formula & symmetry & case & theory & remark & result \\
\hline
Sb4Se3Te3 & C2/m & sheet, 2 layers & r²SCAN+D3(BJ) & - & cleavage energy E$_{cl}$ 0.32 J/m^2 \\
Ta$_{2}$HfC$_{3}$ & C2/m & Zr incorporated on the Ta sublattice (Zr$_\text{Ta}$), 1 out of 10 & PBE & - & density of states N(E) averaged over approximately E$_{F}$ ± 0.4 eV 0.273 states/eV per atom \\
WNbTaC$_{3}$ & I4mm & (110) surface plane, 4.4 Å thick film & LDA & - & electron work function 4.00 eV \\
GaIn$_{2}$N$_{3}$ & Cm & - & r²SCAN+D3(BJ)-ATM & - & cell volume per atom 14.0 A^3/atom \\
Si$_{5}$C & P3m1 & (11-20) surface plane, 5.4 Å thick film & PW91 & - & electron work function 4.93 eV \\
GaInNAs & P3m1 & (11-20) surface plane, 7.4 Å thick film & revPBE & - & valence band maximum below the vacuum level 4.51 eV \\
Co$_{3}$S$_{4}$ & I4$_{1}$/amd & Fe incorporated on the Co sublattice (Fe$_\text{Co}$) (6-fold site), 1 out of 12 & r2SCAN & doubtful: the cells may differ in a second way, such as a distortion that only some of them made, so their differences needn't come from the stated change & substitution energy E$_{sub}$ -0.84 eV \\
MnBi2Se2Te2 & R3m & sheet, 2 layers & PBE+D3(BJ) & doubtful & valence band maximum below the vacuum level 4.08 eV \\
In2AlPSb2 & P3m1 & (11-20) surface, 4.4 Å film & PBEsol & - & theoretical E$_{g}$^dir 1.493 eV \\
Bi$_{3}$SbTe$_{6}$ & Cm & Zr incorporated on the Bi sublattice (Zr$_\text{Bi}$) (site 1 of 3), 1 out of 9 & PBE+D3(BJ) & - & length of lattice vector a 7.518 Å; b 4.382 Å; c 20.07 Å; average distance from the dopant site to its 6 nearest neighbors 2.938 Å; volumetric strain based on volume per atom -1.010 % \\
VNbTa$_{4}$C$_{2}$N$_{4}$ & P3m1 & - & PBE & - & cell volume per atom 10.8 A^3/atom \\
ordered Ga$_{0.75}$Al$_{0.25}$N & Pm & - & PET-OMAD-S (machine-learned potential) & - & formation energy per atom -0.83 eV atom⁻¹ \\
ordered MgS$_{0.5}$Se$_{0.5}$ & P-4m2 & neutral S self-interstitial (S$_\text{i}$), 32 atoms per supercell, pure elements as reference & PET-OMat-S+D3(BJ) (machine-learned potential) & - & defect formation enthalpy ΔH$_{f}$ 0.99 eV \\
MoWTe4 & P-6m2 & neutral Te vacancy (next to 3 W), 24-atom cell & HSE06@PBE & doubtful: the step to a band edge, which was taken from another method's bands, may not hold here & theoretical largest gap near E$_{F}$ 0.683 eV; theoretical electronic gap between occupied and empty levels 0.683 eV \\
La2Sb & I4/mmm & (100) surface, 7.0 Å film & PBEsol & - & electron work function 2.16 eV \\
FeB-type TiSi & Pnma & (100) surface, 12.9 Å film & PBEsol & - & density of states N(E) averaged over approximately E$_{F}$ ± 0.2 eV 0.529 states/eV per atom \\